First-principles data

The reaction O-Hf(C5H5)(NMe2)2* + NH2 → O-Hf(C5H5)(NMe2)(NMeCH2)* + NH3 (hydrogen abstraction by a radical; following O-H* + HfCp(NMe2)3 → O-Hf(C5H5)(NMe2)2* + HNMe2; the grafted Hf is bonded to one O of the surface) on α-cristobalite SiO2(101) with 4.9 single silanols per nm² (1.63 nm² cell) was studied in r2SCAN+rVV10, where its N-H distance at the transition state (a bond that the reaction forms) equals 1.48 Å, its C-H distance at the transition state (a bond that the reaction breaks) equals 1.21 Å and its lower bound on the transition state's imaginary frequency equals 538 cm-1. A free-standing 1.76 nm thick (111) film of Rh in Fm-3m (8 atomic layers, with 8 H atoms/nm² adsorbed in an ordered layer on the top face, 300 K, current along [1-21]) was studied in r²SCAN (remark: not checked against measurements; magnetic here, unlike the bulk, perhaps spuriously; functionals differ widely on its moments), where its ballistic conductance per width (Fermi level shifted by -0.2 eV) equals 39.2 G₀/nm, its ballistic conductance per width (Fermi level shifted by -0.1 eV) equals 38.3 G₀/nm, its ballistic conductance per width (Fermi level shifted by +0.1 eV) equals 38.1 G₀/nm and its ballistic conductance per width (Fermi level shifted by +0.2 eV) equals 36.8 G₀/nm. The reaction Si-N + H2 → Si-H + H-N of one molecule with one Si-N bond in glassy Si3N4 (lowest found in a search over such bonds) was studied in r2SCAN+rVV10 (remark: this method missed its lab check on reaction energies; a learned potential made the glass; the attacked bond doesn't fully break), where its reaction energy (from the free gas and the empty glass, negative if favourable) equals -0.38 eV. Within HSE06 on r2SCAN geometries, an O atom (bonded to 3 In; 2.68 Å from the defect) at an O vacancy (charge +2; the missing O was bonded to 3 In; nearest metals In at 2.5 Å, In at 2.9 Å, In at 3.2 Å, In at 3.6 Å and In at 3.8 Å) in non-crystalline In2O3 (remark: such values missed their lab check; a learned potential made the glass; includes a lasting rearrangement of the glass) is found to have a quadrupole coupling C_Q of ¹⁷O of 4.25 MHz. a free-standing (001) film of 6 cation layers cut from monoclinic (P21/c) Hf0.5Zr0.5O2 (Hf and Zr in alternate planes, with 2 × (O replaced by NH) on each face per 27 Å² cell) was studied in r2SCAN on r2SCAN+rVV10 geometries (remark: not checked against measurements), where its surface energy (mean of both faces, relative to the crystal and free NH3 and H2O at 0 K) equals 3.0 J/m², its energy relative to the bulk monoclinic (P21/c) phase and free NH3 and H2O at 0 K equals 818.0 meV per cation, its energy of the crystal that it was cut from relative to the bulk monoclinic (P21/c) phase equals 0.3 meV per cation and its energy change from the bare film (per O replaced by NH, taking up NH3 and giving off H2O, negative if favorable) equals 1.067 eV. initially bare HfO2(-111) (monoclinic phase), 3.1 O/nm² exchanged, 2 F in for every O out (1.31 nm² cell) was studied in r2SCAN+rVV10, where its mean Bader charge (added F bonded to 2 Hf) equals -0.77 e and its mean F-Hf bond length (added F bonded to 2 Hf) equals 2.174 Å. a Si dangling bond (backed by two Ge and one Si) with added S near the interface of HfO2/SiO2 on Si0.75Ge0.25(001) strained to Si (0.6 Å into the Si0.75Ge0.25 from interface 4, the lower (001) face of Si0.75Ge0.25 against SiO2) was studied in HSE06 (remark: one site in one model; shallow levels aren't counted; a lower structure may be missing; the passivant also bonds to other atoms), where its stable charge across the gap of Si0.75Ge0.25 equals -1 e. gaseous BHMeCl (name: chloro(methyl)borane) was studied in ωB97M-V//ωB97X-D3(BJ), where its vertical ionization energy equals 11.03 eV and its adiabatic ionization energy equals 10.65 eV. Si on Fe's site at the 1/2⟨111⟩ screw dislocation in Fe in Im-3m (Burgers vector 1/2⟨111⟩, line along ⟨111⟩, one defect per 7.4 Å of line) was studied in RPBE (remark: functionals differ widely in iron), where its Hirshfeld moment of Si (in the bulk) equals 0.09 μB. Within r²SCAN, the recoil ejection of F from the surface of F-substituted Si(100)-(2×1):OH,H (3.4 F/nm² replacing OH, originally one OH and one H per dimer with every OH on the same side of the row) (kick along the outward normal to the F atom, which has 1 F-Si bond to the surface and is outermost, 1.18 nm² cell at 0 K) (remark: Bader's method divides the host's own bonds unreliably) is found to have a mean Bader charge of the Si bonded to it (before the kick) of 0.78 e. [CrCl(OH)(H2O)4]⁺ in aqueous solution (octahedral, quartet) was studied in ωB97M-V/SMD//B3LYP-D4 with no outer waters, where its Wiberg bond order from Cr to Cl equals 0.58, its Wiberg bond order from Cr to hydroxide equals 0.69, its lowest Wiberg bond order from Cr to water equals 0.24 and its highest Wiberg bond order from Cr to water equals 0.32. The reaction Si-C + HF → Si-F + H-C of one molecule with one Si-C bond in hydrogenated amorphous silicon-carbon alloy (a-SiC:H) with 42 at.% H (model composition Si40C44H60) (at one 1.92 Å bond picked as typical, with the attacked Si bonded to 4 C, and the leaving C to 2 H and 2 Si at angles of 103°, 109° and 120° to the bond) was studied in r2SCAN on r2SCAN+rVV10 geometries (remark: not checked against measurements; the glass is a bond-switching model), where its energy of the molecule beside the bond before it reacts (relative to the free gas and the empty glass) equals 0.56 eV. rutile TiO2 with 1 Mg_Ti and 1 V_O per 8-f.u. cell (lowest arrangement found, (101) film clamped to the lattice of RuO2, space group P1, the ideal rutile cell's axes) was studied in PBEsol (remark: not checked against measurements; for one orientation of the dopants; undoped rutile TiO2 comes out much too soft; includes local shifts around the defects), where its mean polar displacement of Ti along a equals 0.007 Å, its mean polar displacement of Ti along b equals 0.005 Å and its mean polar displacement of Ti along c equals 0.092 Å. Within r2SCAN-D4//PBE0-D3(BJ), the gas-phase reaction NiCp(allyl) → NiCp + allyl (remark: not checked against measurements) is found to have a bond dissociation enthalpy at 298 K of 343.9 kJ/mol. the Ti-site Fe dopant at a head-to-tail 90° domain wall on the (101) plane of tetragonal PbTiO3 (charge -1, defect at (0.5, 0.5, 0.5) of the non-polar parent's cell, one defect per 89 Å² of wall) was studied in r2SCAN on r2SCAN+rVV10 geometries (remark: not checked against measurements; the periodic cell distorts the wall's potential step; uncorrected for its images' field, which can attract the wall; a lower bound), where its highest overall climb for the wall to pass the defect (easier direction) equals 0.094 eV and its highest overall climb for the wall to pass the defect (harder direction) equals 0.100 eV. Within r2SCAN+rVV10, the reaction O-[C3H9Si]* + GaMe3 → O-GaMe2* + [C3H9Si]Me (GaMe3 = trimethylgallium) at a full inhibitor layer of (dimethylamino)trimethylsilane (bound by SiMe3(NMe2) + H* → SiC3H9* + C2H7N; 2.7 per nm²), less one molecule per cell, on amorphous Al2O3 surface bearing 7.2 OH groups per nm² (1.11 nm² cell) (remark: an unconfirmed saddle; one patch of a glass that a learned potential made; the slab has a lower form) is found to have a Bader charge of the reacting O atom at the transition state of -1.61 e, a Bader charge of the reacting Si atom at the transition state of 2.94 e, a Bader charge of the reacting Ga atom at the transition state of 1.48 e and a Bader charge of the reacting C atom at the transition state of -0.62 e.